With HSE06, we obtain for O substituting for N paired with C substituting for B in boron nitride (No. 216) (lowest-energy structure taken separately for each charge) (remark: not checked against measurements) a (0/-1) charge transition level above the VBM at +1.5% hydrostatic volume change of 5.583 eV, a defect level (0/-1) above Ev with +2% biaxial strain in the (001) plane, in the energetically preferred orientation of 5.020 eV, a Fermi level above EV at which the stable charge state changes between 0 and -1, for the lowest-energy defect orientation at -1% strain under uniaxial stress along [110] of 5.691 eV and a Fermi level above EV at which the stable charge state changes between 0 and -1, for the lowest-energy defect orientation at +1% strain under uniaxial stress along [110] of 5.587 eV.